crystal	space group	case	theory	remark	result
4H-SiC	P63mc	Cu on C's site, 4H polytype, quasi-cubic (k) C site, neutral, 3 unpaired electrons, 1e20 defects/cm³, averaged over directions	PBEsol (partly with r2SCAN force constants) + T-matrix and Boltzmann transport	the same calculation in r2SCAN missed its lab check; leaves out scattering by the defect's spin or reorientation; from a small supercell, whose images affect the defect strongly	lattice thermal conductivity suppression (1 − κ<sub>L</sub>/κ<sub>L</sub>,0) at 300 K 63 %; defect-induced thermal resistivity at 300 K 4.0 m K/kW
gallium nitride (GaN)	-	Sr dopant on a Ga site (Sr<sub>Ga</sub>), charge -1, no free-carrier scattering, 1e20 defects/cm³, averaged over directions	r2SCAN + T-matrix and Boltzmann transport	this method missed its lab check on dopants that give free carriers; the defect's scattering is probably a little low	lattice thermal conductivity suppression (1 − κ<sub>L</sub>/κ<sub>L</sub>,0) at 300 K 59 %; defect-induced thermal resistivity at 300 K 5.9 m K/kW
aluminum nitride (AlN)	-	Mg dopant on an Al site (Mg<sub>Al</sub>), charge -1, no free-carrier scattering, 1e20 defects/cm³, averaged over directions	r2SCAN + T-matrix and Boltzmann transport	this method missed its lab check on dopants that give free carriers; the defect's scattering is probably a little low	lattice thermal conductivity suppression (1 − κ<sub>L</sub>/κ<sub>L</sub>,0) at 300 K 19 %; defect-induced thermal resistivity at 300 K 0.69 m K/kW
beta-Si3N4	P63/m	Y on Si's site, charge -1, no free-carrier scattering, 1e20 defects/cm³, averaged over directions	PBEsol (partly with r2SCAN force constants) + T-matrix and Boltzmann transport	the same calculation in r2SCAN missed its lab check on dopants that give free carriers; the defect's scattering is probably a little low; this method makes the pure crystal's conductivity far too high; a defect's relative effect may be much too large	lattice thermal conductivity suppression (1 − κ<sub>L</sub>/κ<sub>L</sub>,0) at 300 K 71 %